First-principles data

We ran r²SCAN + SOC on ZnGaSnSb3 (Imm2) (remark: The undoped crystal's own electrons and holes change the coefficient by 10 μV/K or more up to 10¹⁹ per cm³ at 300 K, up to 10²⁰ at 600 K and up to 10²⁰ at 900 K, and the second set's often at heavier doping and lower temperature too. Those values, of which some even have their sign reversed, hang on the gap, and on giving electrons and holes the same relaxation time. r2SCAN can close a real gap) and found that its undoped carriers of each sign (300 K) is 2.8e+18 per cm³, its undoped carriers of each sign (600 K) is 1.3e+19 per cm³ and its undoped carriers of each sign (900 K) is 3.2e+19 per cm³. When SrYAgSe3 (Cmcm) is calculated with r²SCAN + SOC, the undoped carriers of each sign (900 K) is 2.8e+15 per cm³. We ran HSE06 + SOC on Hf1 Ni1 Si1 (#62) and found that its undoped carriers of each sign (300 K) is 1.1e+20 per cm³, its undoped carriers of each sign (600 K) is 1.6e+20 per cm³ and its undoped carriers of each sign (900 K) is 2.8e+20 per cm³. When Ca1 Sc2 Te4 (#10) is calculated with HSE06 + SOC, the undoped carriers of each sign (300 K) is 1.9e+14 per cm³, the undoped carriers of each sign (600 K) is 1.2e+17 per cm³ and the undoped carriers of each sign (900 K) is 1.6e+18 per cm³. We ran HSE06 + SOC on Ag1 Ba1 La1 S2 Te1 (#63) and found that its undoped carriers of each sign (900 K) is 1.4e+15 per cm³. We ran r²SCAN + SOC on P5 Tm1 (#11) (remark: The undoped crystal's own electrons and holes change the coefficient by 10 μV/K or more up to 10¹⁹ per cm³ at 600 K and up to 10²⁰ at 900 K, and the second set's often at heavier doping and lower temperature too. Those values, of which some even have their sign reversed, hang on the gap, and on giving electrons and holes the same relaxation time. r2SCAN usually makes a gap too narrow. In the DFT code and without spin-orbit coupling, HSE06 gives these bands a gap of 0.69 eV) and found that its undoped carriers of each sign (300 K) is 2.8e+16 per cm³, its undoped carriers of each sign (600 K) is 1.9e+18 per cm³ and its undoped carriers of each sign (900 K) is 1.1e+19 per cm³. We ran HSE06 + SOC on gray As (#166) and found that its undoped carriers of each sign (300 K) is 2.6e+20 per cm³, its undoped carriers of each sign (600 K) is 2.8e+20 per cm³ and its undoped carriers of each sign (900 K) is 3.2e+20 per cm³. We ran r²SCAN + SOC on Au2 Mg1 O4 Pt1 (#10) (remark: The undoped crystal's own electrons and holes change the coefficient by 10 μV/K or more up to 10¹⁹ per cm³ at 300 K, up to 10¹⁹ at 600 K and up to 10²⁰ at 900 K, and the second set's often at heavier doping and lower temperature too. Those values hang on the gap, and on giving electrons and holes the same relaxation time. r2SCAN usually makes a gap too narrow. HSE06 gives these bands a gap of 0.75 eV) and found that its undoped carriers of each sign (300 K) is 2.5e+18 per cm³, its undoped carriers of each sign (600 K) is 2e+19 per cm³ and its undoped carriers of each sign (900 K) is 5.9e+19 per cm³. We ran r²SCAN + SOC on Ba3In2P4 (C2/c) and found that its undoped carriers of each sign (900 K) is 1.6e+16 per cm³. When Al2 S1 Si1 (#122) is calculated with HSE06 + SOC, the undoped carriers of each sign (900 K) is 3.2e+15 per cm³. We ran HSE06 + SOC on red HgI$_{2}$ and found that its undoped carriers of each sign (900 K) is 6.6e+14 per cm³. We ran r²SCAN + SOC on Sc2 Te3 (#12) (remark: The undoped crystal's own electrons and holes change the coefficient by 10 μV/K or more up to 10¹⁹ per cm³ at 300 K, up to 10²⁰ at 600 K and up to 10²⁰ at 900 K, and the second set's often at heavier doping and lower temperature too. Those values, of which some even have their sign reversed, hang on the overlap, and on giving electrons and holes the same relaxation time. r2SCAN can close a real gap. HSE06 gives these bands a gap of 0.22 eV) and found that its undoped carriers of each sign (300 K) is 1.7e+19 per cm³, its undoped carriers of each sign (600 K) is 3.8e+19 per cm³ and its undoped carriers of each sign (900 K) is 7e+19 per cm³. We ran r²SCAN + SOC on Cu1 Ga1 Hg2 S4 (#82) (remark: The undoped crystal's own electrons and holes change the coefficient by 10 μV/K or more up to 10¹⁸ per cm³ at 300 K, up to 10²⁰ at 600 K and up to 10²⁰ at 900 K, and the second set's often at heavier doping and lower temperature too. Those values, of which some even have their sign reversed, hang on the gap, and on giving electrons and holes the same relaxation time. r2SCAN usually makes a gap too narrow. HSE06 gives these bands a gap of 0.97 eV) and found that its undoped carriers of each sign (300 K) is 1.6e+17 per cm³, its undoped carriers of each sign (600 K) is 2.5e+18 per cm³ and its undoped carriers of each sign (900 K) is 9.4e+18 per cm³. When Cu3 Sb4 Y3 (#220) is calculated with HSE06 + SOC, the undoped carriers of each sign (300 K) is 9.6e+14 per cm³, the undoped carriers of each sign (600 K) is 4.1e+17 per cm³ and the undoped carriers of each sign (900 K) is 4.1e+18 per cm³. When As3 In5 Se3 (#25) is calculated with HSE06 + SOC, the undoped carriers of each sign (600 K) is 4.3e+15 per cm³ and the undoped carriers of each sign (900 K) is 1.3e+17 per cm³. When Be1 Cd1 Te2 (#8) is calculated with r²SCAN + SOC, the undoped carriers of each sign (900 K) is 3.2e+14 per cm³.